Calculations on +0.315%-strained Si with Al concentration 2×10¹³ cm⁻³ with VASP (PBEsol) (remark: the next with an even envelope) yield a splitting to the next level of 21.1 meV.
With effective-mass theory with HSE06 parameters and dopant level, we obtain for InP containing 1×10¹⁵ cadmium atoms per cm³ and subjected to +0.53% strain (remark: the next with an even envelope) a splitting to the next level of 25.7 meV.
With VASP (PBEsol), we obtain for Si doped with 4×10¹⁴ cm⁻³ B under +0.32% strain (remark: the next with an even envelope) a splitting to the next level of 21.6 meV.
Calculations on GaAs with 1×10¹⁵ cm⁻³ Ge at +0.5% strain with VASP (r²SCAN) (remark: the next with an even envelope) yield a splitting to the next level of 19.9 meV.
Calculations on GaP:Mg ([Mg] = 1×10¹³ cm⁻³, ε = +0.39%) with effective-mass theory with HSE06 parameters and dopant level (remark: the next with an even envelope) yield a splitting to the next level of 22.4 meV.
Calculations on +0.32%-strained Si with Ga concentration 3×10¹³ cm⁻³ with effective-mass theory with HSE06 parameters and dopant level (remark: the next with an even envelope) yield a splitting to the next level of 23.2 meV.